Calculated properties

Co2ScC2 (space group P6_3/mmc, hexagonal)
functional: r2SCAN
calculated energy gap: 0.00 eV

BeCs2As2 (space group C2/c, monoclinic)
functional: HSEsol
calculated energy gap: 0.97 eV